Within LDA, YAuSn (P63mc) is found to have a formation enthalpy of -1.0 eV/atom.

Within r²SCAN, Ru₂SrGeAs (I4mm, No. 107) is found to have a formation enthalpy of -0.7 eV/atom.